Computed values

h-yttrium indium oxide | r²SCAN shifted to the HSE06 gap | refractive index for 589 nm light polarised normal to the c axis: 1.98 | index of refraction along c at a wavelength of 589 nm: 2.00